Simulation summary

WSe$_{2}$, Se primary knock-on atom (PKA), 2H polytype, bonded to 3 W, 150-atom cell at 0 K, at r2SCAN+rVV10's lattice, kicked about 3° off the line of one of its bonds, towards that neighbour, 3° from pointing at a bonded neighbour, 46° from the c axis, on a line that passes 0.1 Å from the W atom 2.5 Å ahead by r2SCAN molecular dynamics (remark: not checked against measurements) => displacement threshold T$_{d}$ for residual damage of any type 34.2 eV, E$_{d}$ (Frenkel defect, not necessarily of the primary knock-on atom) 34.2 eV
GaP (F-43m), recoiling Ga atom, bonded to 4 P, 144-atom cell at 0 K, kicked along [-1 -0.72 0.65], 11° from pointing at a bonded neighbour, on a line that passes 0.5 Å from the P atom 2.3 Å ahead by r2SCAN molecular dynamics (remark: not checked against measurements) => displacement threshold T$_{d}$ for residual damage of any type 16.4 eV, E$_{d}$ (Frenkel defect, not necessarily of the primary knock-on atom) 18.0 eV